First-principles data

Calculations on gaseous CFCl2I (name: dichlorofluoroiodomethane) with ωB97X-D3(BJ) yield a C-F distance of 1.346 Å, a C-Cl distance (center to ligand) of 1.756 Å, a C-I distance of 2.132 Å, a Cl-C-Cl angle of 110 degrees, a Cl-C-F angle of 108 degrees and a Cl-C-I angle of 111 degrees.

Calculations on gaseous CF2⁺ (doublet, cation of: difluorocarbene) with ωB97X-D3(BJ) yield a C-F distance (center to ligand) of 1.220 Å and a F-C-F angle of 125 degrees.

With ωB97X-D3(BJ), we obtain for gaseous CFBr2I (name: dibromofluoroiodomethane) a C-F distance of 1.345 Å, a C-Br distance (center to ligand) of 1.922 Å, a C-I distance of 2.126 Å, a Br-C-Br angle of 110 degrees, a Br-C-F angle of 108 degrees and a Br-C-I angle of 111 degrees.

With PBE0-D3(BJ), we obtain for gaseous CHF3 a C-F distance of 1.33 Å and a C-H distance of 1.09 Å.

With ωB97X-D3(BJ), we obtain for gaseous CF2ClBr⁺ (doublet, cation of: bromochlorodifluoromethane) a C-F distance (center to ligand) of 1.291 Å, a C-Cl distance of 1.754 Å, a C-Br distance of 1.999 Å, a Br-C-Cl angle of 91 degrees, a Br-C-F angle of 111 degrees and a Cl-C-F angle of 114 degrees.

With ωB97X-D3(BJ), we obtain for gaseous FCN⁻ (doublet, anion of: cyanogen fluoride) a C-F distance of 1.566 Å, a C-N distance of 1.187 Å and a F-C-N angle of 128 degrees.

With ωB97X-D3(BJ), we obtain for gaseous CFI3⁻ (doublet, anion of: fluorotriiodomethane) a C-F distance of 1.334 Å, a C-I distance (center to ligand) of 2.309 Å, a F-C-I angle of 106 degrees and a I-C-I angle of 112 degrees.

With ωB97X-D3(BJ), we obtain for gaseous CFClI2⁺ (doublet, rearranged, cation of: chlorofluorodiiodomethane) a C-F distance of 1.318 Å, a C-Cl distance of 1.706 Å and a shortest C-I distance of 2.149 Å.